First-principles data

At the GGA-PBEsol level, Ag on the Si site at the (112)[1-10] symmetric tilt grain boundary in C11b MoSi2 (one segregated atom for every 0.82 nm² of boundary) (remark: not checked against measurements; the solute relaxes over 1 Å off that site) shows a segregation energy from a substitutional site in bulk MoSi2 (negative if bound) (most stable site) of -0.89 eV.